DFT results

Crystal  System  Theory  Work function Φ [eV]
Mg5Cu  (10-10) film, about 9 Å thick ({11-20} on the underlying hexagonal axes), with Ag for the outermost Mg  TM  4.2
MgTaGe  (001) film, about 14 Å thick (on the ordered crystal's own axes), with Cd for the outermost Mg  HISS  4.5